crystal, space group, functional, result
Li₂N₃Na, "P2/m, monoclinic", r2SCAN, mean atomic volume 9.6 Å³ per atom
NNbS₄, "P1̄, triclinic", vdW-DF-cx, density ρ 2.88 g/cm³
Na3CrF6, R-3, r2SCAN+U, formation energy -3.07 eV/atom
CrMnP₈, "P1, triclinic", r2SCAN+rVV10, B0 127 GPa